r²SCAN+rVV10 gives SnPb3Se4 (tin lead selenide) (#8) (remark: doubtful: it includes the strain energy of another functional's geometry) a mixing enthalpy with respect to Pnma SnSe and Pnma PbSe of 14.87 meV/atom.

PET-OMat-S (machine-learned potential) predicts that SnPbSe2 (Pmc21) (remark: doubtful: it includes the strain energy of another functional's geometry) has a mixing enthalpy with respect to Pnma SnSe and Pnma PbSe of 22.57 meV/atom.